cubic diamond (carbon), Si_{C}–N_{C} center, charge 0, Cs symmetry, atom: the defect's N, with 2 C and 1 Si as neighbours by r2SCAN -> on-site force constant (stiffest axis, with all other atoms held) 59.9 eV/Å², on-site force constant (middle axis, with all other atoms held) 46.4 eV/Å², on-site force constant (softest axis, with all other atoms held) 24.3 eV/Å²
ZB indium phosphide, P_{In}–Mg_{In} center, charge -1, C1 symmetry, atom: the defect's P, with 3 P as neighbours by r2SCAN (remark: further local modes may be missing) -> on-site force constant (stiffest axis, with all other atoms held) 12.2 eV/Å², on-site force constant (middle axis, with all other atoms held) 11.0 eV/Å², on-site force constant (softest axis, with all other atoms held) 5.90 eV/Å²
ordered Hf₀.₅Zr₀.₅O₂ (Pc), La_{Hf}–C_{O} center, polar orthorhombic phase, Hf and Zr in alternate (001) planes, charge -1, at a 4-fold site of O, C1 symmetry, atom: the defect's C, with 1 O, 2 Zr, 1 Hf and 1 La as neighbours by r2SCAN -> on-site force constant (stiffest axis, with all other atoms held) 29.9 eV/Å², on-site force constant (middle axis, with all other atoms held) 15.9 eV/Å², on-site force constant (softest axis, with all other atoms held) 11.4 eV/Å²
c-boron nitride, v_{B}–C_{B} center, charge -2, Cs symmetry, atom: the defect's C, with 4 N as neighbours by r2SCAN -> on-site force constant (stiffest axis, with all other atoms held) 47.7 eV/Å², on-site force constant (middle axis, with all other atoms held) 37.0 eV/Å², on-site force constant (softest axis, with all other atoms held) 28.5 eV/Å²
zincite (zinc oxide), Sn_{Zn}–Al_{Zn} center, charge +1, Cs symmetry, atom: the defect's Al, with 4 O as neighbours by r2SCAN (remark: the structure may be metastable in r2SCAN) -> on-site force constant (stiffest axis, with all other atoms held) 26.9 eV/Å², on-site force constant (middle axis, with all other atoms held) 25.8 eV/Å², on-site force constant (softest axis, with all other atoms held) 24.0 eV/Å²
2H-tungsten disulfide (P6₃/mmc), Hᵢ–Ta_{W} center, 2H polytype, at the measured lattice, charge 0, C2v symmetry, atom: the defect's H, with 2 W and 1 Ta as neighbours by r2SCAN -> on-site force constant (stiffest axis, with all other atoms held) 9.79 eV/Å², on-site force constant (middle axis, with all other atoms held) 9.45 eV/Å², on-site force constant (softest axis, with all other atoms held) 2.16 eV/Å², harmonic zero-point energy with H less that with D 72 meV
cubic yttria (Ia3̄), F_{O}–Al_{Y} center, charge 0, C1 symmetry, atom: the defect's F, with 3 Y and 1 O as neighbours by r2SCAN -> on-site force constant (stiffest axis, with all other atoms held) 11.0 eV/Å², on-site force constant (middle axis, with all other atoms held) 5.20 eV/Å², on-site force constant (softest axis, with all other atoms held) 2.94 eV/Å²
beta-Si3N4 (P63/m), Ge on Si's site next to Mg on Si's site, charge -1, Cs symmetry, atom: the defect's Mg, with 4 N as neighbours by r2SCAN -> on-site force constant (stiffest axis, with all other atoms held) 23.7 eV/Å², on-site force constant (middle axis, with all other atoms held) 19.7 eV/Å², on-site force constant (softest axis, with all other atoms held) 12.7 eV/Å²
monoclinic zirconium dioxide, C_{O}–Al_{Zr} center, charge +1, at a 3-fold site of O, C1 symmetry, atom: the defect's Al, with 4 O and 1 C as neighbours by r2SCAN -> on-site force constant (stiffest axis, with all other atoms held) 28.5 eV/Å², on-site force constant (middle axis, with all other atoms held) 18.8 eV/Å², on-site force constant (softest axis, with all other atoms held) 14.4 eV/Å²
wurtzite aluminum nitride, O_{N}–O_{N} center, charge 0, C1 symmetry, atom: the defect's O with the longer distance to its nearest Al, with 3 Al as neighbours by r2SCAN -> on-site force constant (stiffest axis, with all other atoms held) 21.7 eV/Å², on-site force constant (middle axis, with all other atoms held) 17.4 eV/Å², on-site force constant (softest axis, with all other atoms held) 7.85 eV/Å²
cubic gallium phosphide, Te_{P}–N_{P} center, charge +1, Cs symmetry, atom: the defect's N, with 4 Ga as neighbours by r2SCAN -> on-site force constant (stiffest axis, with all other atoms held) 12.9 eV/Å², on-site force constant (middle axis, with all other atoms held) 10.8 eV/Å², on-site force constant (softest axis, with all other atoms held) 10.8 eV/Å²
4H-silicon carbide (P6₃mc), Oᵢ–F_{C} center, 4H polytype, charge 0, Cs symmetry, atom: the defect's O, with 2 Si as neighbours by r2SCAN -> on-site force constant (stiffest axis, with all other atoms held) 47.2 eV/Å², on-site force constant (middle axis, with all other atoms held) 18.9 eV/Å², on-site force constant (softest axis, with all other atoms held) 5.52 eV/Å²
ferroelectric orthorhombic hafnia, Ta_{Hf}–Si_{Hf} center, charge +1, C1 symmetry, atom: the defect's Si, with 4 O as neighbours by r2SCAN (remark: the structure may be metastable in r2SCAN) -> on-site force constant (stiffest axis, with all other atoms held) 39.8 eV/Å², on-site force constant (middle axis, with all other atoms held) 36.2 eV/Å², on-site force constant (softest axis, with all other atoms held) 25.9 eV/Å²
magnesium oxide (Fm3̄m), Na_{Mg}–B_{Mg} center, charge -1, Cs symmetry, atom: the defect's B, with 3 O, 2 Mg and 1 Na as neighbours by r2SCAN -> on-site force constant (stiffest axis, with all other atoms held) 19.0 eV/Å², on-site force constant (middle axis, with all other atoms held) 18.6 eV/Å², on-site force constant (softest axis, with all other atoms held) 13.9 eV/Å²
wurtzite gallium nitride (P6₃mc), Si_{Ga}–Mg_{Ga} center, charge 0, C1 symmetry, atom: the defect's Si, with 4 N as neighbours by r2SCAN -> on-site force constant (stiffest axis, with all other atoms held) 33.6 eV/Å², on-site force constant (middle axis, with all other atoms held) 29.0 eV/Å², on-site force constant (softest axis, with all other atoms held) 27.9 eV/Å²
hexagonal lanthana, Oᵢ–Y_{La} center, charge +2, at a 4-fold site of O, C1 symmetry, atom: the other of the defect's two O, with 1 O, 1 Y and 3 La as neighbours by r2SCAN (remark: the structure may be metastable in r2SCAN) -> on-site force constant (stiffest axis, with all other atoms held) 25.5 eV/Å², on-site force constant (middle axis, with all other atoms held) 10.2 eV/Å², on-site force constant (softest axis, with all other atoms held) 1.76 eV/Å²